DFT results

- amorphous GaZnO_x (Ga/Zn = 5/1), Ga atom (bonded to 4 O; 2.46 Å from the defect) at interstitial H (charge +1; as a hydroxyl; nearest metals Ga at 2.5 Å, Ga at 2.5 Å, Ga at 2.8 Å, Zn at 3.1 Å and Zn at 3.3 Å): HSE06 on r2SCAN geometries (remark: such values missed their lab check; a learned potential made the glass) ⁷¹Ga quadrupolar coupling constant C_Q 20.3 MHz
- non-crystalline Ga2O3, Ga atom (bonded to 4 O at 1.79 to 1.88 Å), defect-free, melt-quenched sample 8: r2SCAN (remark: such values missed their lab check; a learned potential made the glass; the sign means little, as η is near 1) ⁷¹Ga quadrupolar coupling constant C_Q 12.7 MHz, EFG tensor asymmetry 0.98
- amorphous In-Ga oxide (In:Ga = 1:5), Ga atom (bonded to 4 O at 1.80 to 1.93 Å), defect-free, quenched sample 8: r2SCAN (remark: such values missed their lab check; a learned potential made the glass) ⁷¹Ga quadrupolar coupling constant C_Q -26.7 MHz, EFG tensor asymmetry 0.71
- amorphous GaZnO_x (Ga/Zn = 2/1), Ga atom (bonded to 4 O; 3.52 Å from the defect) at interstitial H (charge +1; as a hydroxyl; nearest metals Ga at 2.5 Å, Zn at 2.6 Å, Ga at 3.2 Å, Zn at 3.3 Å and Ga at 3.3 Å): LAK on r2SCAN geometries (remark: such values missed their lab check; a learned potential made the glass; includes a lasting rearrangement of the glass) ⁷¹Ga quadrupolar coupling constant C_Q 13.3 MHz
- amorphous In-Ga-Zn oxide (In:Ga:Zn = 1:4:1), Ga atom (bonded to 6 O; 3.44 Å from the defect) at interstitial H (charge -1; as H on metal; nearest metals Ga at 1.6 Å, Zn at 1.8 Å, Ga at 2.8 Å, Ga at 2.9 Å and Ga at 3.0 Å): LAK on r2SCAN geometries (remark: such values missed their lab check; a learned potential made the glass; usually not the lowest form at this charge) ⁷¹Ga quadrupolar coupling constant C_Q 19.1 MHz
- amorphous In-Ga oxide (In:Ga = 2:1), Ga atom (neighbours O at 1.80, 1.84, 1.87 and 1.94 Å; nearest metal Ga at 2.80 Å; 3.7 Å from the defect) at interstitial H (charge +1; as a hydroxyl; nearest metals Ga at 2.5 Å, In at 2.7 Å, In at 2.8 Å, Ga at 3.1 Å and In at 3.1 Å): HSE06 on r2SCAN geometries (remark: such values missed their lab check; a learned potential made the glass; includes a lasting rearrangement of the glass) ⁷¹Ga quadrupolar coupling constant C_Q 18.5 MHz, EFG tensor asymmetry 0.74
- amorphous GaZnO_x (Ga/Zn = 1/1), Ga atom (bonded to 5 O; 3.35 Å from the defect) at an O vacancy holding one H (charge -1; as H on metal; the missing O was bonded to 1 Ga and 3 Zn; nearest metals Zn at 1.7 Å, Zn at 1.9 Å, Ga at 2.2 Å, Zn at 2.6 Å and Ga at 3.2 Å): HSE06 on r2SCAN geometries (remark: such values missed their lab check; a learned potential made the glass; metals trap two of the electrons; the sign means little, as η is near 1) ⁷¹Ga quadrupolar coupling constant C_Q 8.3 MHz
- amorphous GaZnO_x (Ga/Zn = 1/5), Ga atom (bonded to 5 O; to 4 O without the defect; 3.79 Å from the defect) at an O vacancy (charge 0; the missing O was bonded to 1 Ga and 3 Zn; nearest metals Zn at 1.6 Å, Ga at 1.6 Å, Zn at 2.4 Å, Zn at 2.4 Å and Ga at 3.2 Å): HSE06 on r2SCAN geometries (remark: such values missed their lab check; a learned potential made the glass) ⁷¹Ga quadrupolar coupling constant C_Q 8.0 MHz
- amorphous InGaZnO_x (In/Ga/Zn molar ratio 3/2/1), Ga atom (bonded to 4 O; 3.91 Å from the defect) at interstitial H (charge -1; as H on metal; nearest metals In at 1.8 Å, In at 1.9 Å, Ga at 2.9 Å, Ga at 3.0 Å and Ga at 3.1 Å): LAK on r2SCAN geometries (remark: such values missed their lab check; a learned potential made the glass; usually not the lowest form at this charge; includes a lasting rearrangement of the glass) ⁷¹Ga quadrupolar coupling constant C_Q 32.2 MHz
- amorphous InGaO_x (In/Ga = 1/2), Ga atom (with a share of the trapped electrons; neighbours O at 1.85, 1.88 and 1.88 Å; nearest metal In at 2.54 Å; 2.83 Å from the defect) at an O vacancy holding one H (charge -1; as H on metal; the missing O was bonded to 3 In and 1 Ga; nearest metals Ga at 1.8 Å, In at 2.2 Å, In at 2.4 Å, In at 2.7 Å and Ga at 2.8 Å): HSE06 on r2SCAN geometries (remark: such values missed their lab check; a learned potential made the glass; metals trap two of the electrons, and in HSE06 such forms are almost never as stable as charge +1; includes a lasting rearrangement of the glass) ⁷¹Ga quadrupolar coupling constant C_Q -13.9 MHz, EFG tensor asymmetry 0.69